Computed values

With r2SCAN+rVV10, we obtain for hydroxylated monoclinic ZrO2(001), with 7.5 bridging OH per nm², after replacing 3.7 OH per nm² by Cl (1.07 nm² cell) (remark: from a provisional projection) a mean Cl-Zr ICOHP for added chlorine bonded to 2 Zr of -2.75 eV and a mean ICOBI per Cl–Zr bond, added Cl with 2 Zr neighbours of 0.45.